Computed values

| crystal | symmetry | theory | remark | result |
|---|---|---|---|---|
| ErTmAu<sub>2</sub> | Amm2 | r²SCAN | 4f moments left out | net magnetization 0.00 Bohr magnetons per atom |
| Ni8O7 | Fm-3m | r2SCAN, with the LDA for the positron | - | positron bulk lifetime τ<sub>b</sub> 107 ps |